DFT results

interstitial hydrogen near the interface between amorphous HfO$_{2}$ and the underlying amorphous InGa$_{3}$Zn$_{2}$O$_{8}$ (depth of 1.9 Å in amorphous InGa$_{3}$Zn$_{2}$O$_{8}$ from interface 2, 1 O neighbor(s) in charge state +1, 1 In neighbor(s) in charge state -1) was studied in TASK (remark: one site in one model; shallow levels aren't counted; includes a wider rearrangement of the stack), where its stable charge q between the valence and conduction band edges of a-InGa$_{3}$Zn$_{2}$O$_{8}$ equals 1 e.

oxygen vacancy near the a-Al$_{2}$O$_{3}$/a-InGa$_{3}$Zn$_{2}$O$_{8}$ interface (4-coordinated site (all Al) in amorphous Al$_{2}$O$_{3}$, 3.2 Å away from interface 1) was studied in r²SCAN (remark: one site in one model; shallow levels aren't counted; a lower structure may be missing), where its stable charge q between the valence and conduction band edges of a-InGa$_{3}$Zn$_{2}$O$_{8}$ equals 2 e.